Simulation summary

We ran r2SCAN-D4//ωB97X-D3(BJ) on the gas-phase dissociation SiCpF → SiCp + F (remark: not checked against measurements) and found that its bond dissociation energy at 0 K is 6.19 eV.
When the gas-phase dissociation In(acac) → In + acac (acac: acetylacetonato) is calculated with r2SCAN-D4//ωB97X-D3(BJ) (remark: not checked against measurements), the bond dissociation energy at 0 K is 3.87 eV.
We ran CCSD(T)//ωB97X-D3(BJ) on the unimolecular decomposition of CF<sub>2</sub>Br(g) to CF<sub>2</sub>(g) and Br(g) (remark: not checked against measurements) and found that its bond dissociation energy at 0 K is 1.31 eV.
When the gas-phase dissociation InMeI → InMe + I is calculated with B2GP-PLYP-D3(BJ)//ωB97X-D3(BJ) (remark: not checked against measurements), the bond dissociation energy at 0 K is 1.69 eV.